compound; system; functional; remark; Gibbs energy rise at 25 °C (between the two points that set ωB97M-V's barrier) [kJ/mol]
breaking of the Si-N bond in a cluster model of SiCN, SiF3-NHCH3, on reaction with H3PO4 in the aqueous phase; microsolvated by 3 extra waters, 1 mol/L etchant, associative route; B3LYP-D4/C-PCM; "this method missed its lab check; ωB97M-V's Si-N barriers are far below those from measured etch rates"; 77.9
the aqueous cleavage of the Si-N bond of SiF3-N(SiH3)2 (a cluster model of silicon nitride) by F⁻; 2 further explicit waters, etchant at 1 mol/L, associative path; B3LYP-D4/C-PCM; "this method missed its lab check; ωB97M-V's Si-N barriers are far below those from measured etch rates"; 57.4
aqueous oxidation of the Si-Ge bond of SiH-Ge at a corner of a ten-atom cage cut from silicon and capped with H, as on a (111) face, with Si elsewhere (a cluster model of SiGe) by peracetic acid; one-step oxidation pathway at c_etchant = 1 M, model with 3 additional explicit H₂O; B3LYP-D4/C-PCM; "this method missed its lab check; ωB97M-V's barriers for Ge and SiGe are far above those from measured etch rates"; 112.4
attack of HF2⁻(aq) that breaks the Ti–O bond of Ti(OH)3-OSi(OH)3 (a cluster representing titanium silicate); 3 additional explicit water molecules, 1 M etchant, pathway in which the metal first binds the incoming group; B3LYP-D4/C-PCM; "this method missed its lab check; the metal has fewer neighbors than in many solids, so may react far more easily than its film; the metal may hold too few waters; ωB97M-V's barriers on metals are below measured ones; forms with a further bridge, which can be much lower, were left out"; 12.8
aqueous reaction in which the ClO⁻ anion oxidizes the silicon–germanium bond of the SiGe model cluster Si(GeH3)3-GeH3; one-step oxidation pathway at c_etchant = 1 M, model with 3 additional explicit H₂O; B3LYP-D4/C-PCM; "this method missed its lab check; only the oxidant's O transfer was searched, and its Cl transfer may be much faster; ωB97M-V's barriers for Ge and SiGe are far above those from measured etch rates"; 68.5
hydrolysis of the Ge–O bond in the GeO2 cluster model Ge(OH)3-OGe(OH)3 by H2O in aqueous solution; no further explicit waters, etchant at 1 mol/L, direct path with no adduct; B3LYP-D4/C-PCM; this method missed its lab check; 102.6
water-only wet step that hydrolyses the Si-O bond of SiF3-OSi(CH3)3 (silylated oxide or low-k film cluster model); 3 additional explicit water molecules, pure water, associative mechanism; B3LYP-D4/C-PCM; this method missed its lab check; 45.5
Si-Br bond cleavage in Si(SiH3)3-Br (cluster model of halogen-etched Si) by aqueous HF2⁻; microsolvated by 2 extra waters, 1 mol/L etchant, associative route; B3LYP-D4/C-PCM; "this method missed its lab check; rough, as its top isn't a saddle"; 36.9
the aqueous cleavage of the Ge-Ge bond of Ge(OH)3-GeH3 (a cluster model of germanium) by acid hydrolysis with H3O⁺; 3 further explicit waters, etchant at 1 mol/L, associative path; B3LYP-D4/C-PCM; "this method missed its lab check; probably too high, as the hydronium must stay beside the bond; ωB97M-V's barriers for Ge and SiGe are far above those from measured etch rates"; 217.8
oxidation of the Al–Sb bond in the AlSb cluster model AlCl2(H2O)-SbH2 by Br2 in aqueous solution; one-step oxidation pathway at c_etchant = 1 M, model with 3 additional explicit H₂O; B3LYP-D4/C-PCM; "this method missed its lab check; rough, as its top isn't a saddle; the metal has fewer neighbors than in many solids, so may react far more easily than its film; the metal may hold too few waters; ωB97M-V's barriers on metals are below measured ones"; 21.9
Si-Si cleavage by HF2⁻(aq) in SiGe modeled as the SiH2(OH)-Si(SiH3)2GeH3 cluster; microsolvated by 3 extra waters, 1 mol/L etchant, associative route; B3LYP-D4/C-PCM; "this method missed its lab check; rough, as its top isn't a saddle"; 63.5
hydrolysis of the Si–O bond in the SiO2 cluster model SiF3-OSiH3 by H2O in aqueous solution; 4 additional explicit water molecules, pure water, associative mechanism; B3LYP-D4/C-PCM; this method missed its lab check; 36.2